Simulation summary

| crystal | case | method | ECN of Tm | mean bond distance of Tm to its bonded neighbours [angstrom] | ECN of Hf | mean bond distance of Hf to its bonded neighbours [angstrom] | ECN of O | mean bond distance of O to its bonded neighbours [angstrom] |
|---|---|---|---|---|---|---|---|---|
| nonpolar orthorhombic Pbcn polymorph of HfO$_2$ at an Tm cation fraction of 6.25% and a compensating O-vacancy site fraction of 1.56% | 0 GPa, Hf$_{30}$Tm$_2$O$_{63}$ quasirandom supercell, single configuration | r2SCAN+rVV10 | 5.4 | 2.199 | 5.7 | 2.078 | 2.9 | 2.083 |